formula; symmetry; method; electron effective mass [m₀]
LiRhGeO₄; Imma, No. 74; DFT-r2SCAN; 0.84